Ti6TaNbSi8 (Cmmm)
functional: DFT-PBEsol
mean distance from Nb to its 12 nearest neighbours: 2.765 Å